amorphous SiO2 with 4.1 OH/nm², reaction O-[C5H15N2Si]* + HfCl4 → O-HfCl3* + [C5H15N2Si]Cl at a full inhibitor layer of tris(dimethylamino)(methyl)silane (bound by SiMe(NMe2)3 + H* → SiC5H15N2* + C2H7N; 1.4 per nm²), 1.45 nm² slab cell, gas phase at 10 Pa by transition-state theory on rev-vdW-DF2//r2SCAN+rVV10 (remark: not checked against measurements; an unconfirmed saddle; one patch of a glass that a learned potential made; other bonds change too; the slab has a lower form; with estimated vibrations) -> log10 of the net rate per site in s⁻¹, ignoring competing reactions (150 °C) -11.3, log10 of the net rate per site in s⁻¹, ignoring competing reactions (250 °C) -9.2, log10 of the net rate per site in s⁻¹, ignoring competing reactions (350 °C) -7.8
a-Si3N4 with an areal density of 4.3 per nm² for NH2 and 4.3 per nm² for NH, reaction N-H* + Ru(cymene)(chd) → N-Ru(cymene)(chd·H)* (Ru(cymene)(chd) = (1,3-cyclohexadiene)(p-cymene)ruthenium) at a full inhibitor layer of acetylacetone (enol) (bound by Hacac + NH2* → C5H7O2* + NH3; 3.4 per nm²), less one molecule per cell,, 1.16 nm² slab cell, gas phase at 10 Pa by transition-state theory on optB88-vdW//r2SCAN+rVV10 (remark: not checked against measurements; a by-product's leaving isn't counted; a higher saddle may lie on the way; a spectator ligand has slipped on or left its metal; crowded by its periodic images; from a constrained structure, not a true saddle; its edge-sharing tetrahedra may be unusually reactive; one patch of a glass that a learned potential made; other bonds change too; the slab has a lower form; with estimated vibrations) -> log10 of the net rate per site in s⁻¹, ignoring competing reactions (150 °C) -43.6, log10 of the net rate per site in s⁻¹, ignoring competing reactions (250 °C) -35.5, log10 of the net rate per site in s⁻¹, ignoring competing reactions (350 °C) -29.9